Computed values

Compound  Space group  Case  Functional  Remark  Surface energy [J/m2]
InCsBr₂ (001)  C2/c  16.7 Å film  PBEsol  -  0.07
PbN3Br  Pnma  (010) surface, 8.4 Å film  r2SCAN+rVV10  -  0.28
Bi₂PtSr₆ (10-10)  P-62m  7.6 Å film  r2SCAN  -  0.46
RhFeS₄ (010)  P2₁/c  11.0 Å film  PET-OMat-S (machine-learned potential)  -  0.50
ZrAg5  P4/mmm  (110) surface, 6.2 Å film  HISS  doubtful: it includes the strain energy of another functional's geometry  1.06
AlPtRhMn (110)  F-43m  8.6 Å film  PBEsol  -  1.87
C14 HfFe2  P63/mmc  (10-10) surface, 8.4 Å film  MACE-MPA-0 (machine-learned potential)  -  2.34
Bi₂AuPd₃Sb₆ (0001)  R-3  7.4 Å film  OFR2  doubtful: it includes the strain energy of another functional's geometry  0.87
Al₂Pd₄Mg₃ (10-10)  P-3m1  11.3 Å film  HSE06  doubtful: it includes the strain energy of another functional's geometry  1.39
NiPtCo₄ (11-20)  P6/mmm  6.0 Å film  HSE06  doubtful: it includes the strain energy of another functional's geometry  1.72
PdZn3  I4/mmm  (100) surface, 7.5 Å film  PBEsol  -  1.42
Co₂BaF₆ (11-20)  P-31m  10.6 Å film  HISS  doubtful: it includes the strain energy of another functional's geometry  0.51
C40 vanadium disilicide (11-20)  P6₂22  5.3 Å film  r2SCAN+D3(BJ)  -  2.78
FeTaGe (11-20)  P6₃mc  6.1 Å film  HSEsol  doubtful: it includes the strain energy of another functional's geometry  1.99
Ba₂NF (10-10)  R-3m  5.7 Å film  PET-MAD-S 1.6 (machine-learned potential)  -  0.63
MgTa4Rh5  P4/mmm  (110) surface, 8.2 Å film  PBEsol  -  2.55
MoCrCN (11-20)  P3m1  4.2 Å film  BEEF-vdW  doubtful: it includes the strain energy of another functional's geometry  2.88
Ir₂TiCaGe (100)  I-4m2  6.0 Å film  PET-OMAD-S (machine-learned potential)  -  1.46
BiYLa (100)  P4/nmm  6.9 Å film  HSE06  doubtful: it includes the strain energy of another functional's geometry  0.95
Pt₂Co (110)  I4₁/amd  5.4 Å film  r2SCAN  -  2.06
Ag3AuS2  Ibam  (010) surface, 19.0 Å film  PBEsol  -  0.27
Sr₂SbBr (101)  I4₁/amd  11.6 Å film  LDA  -  0.52
ScYCS (11-20)  R3m  5.3 Å film  WC  doubtful: it includes the strain energy of another functional's geometry  1.98
Ga₄Au₂Sc₃ (001)  C2/m  14.6 Å film  r2SCAN+SOC  doubtful: it includes the strain energy of another functional's geometry  1.14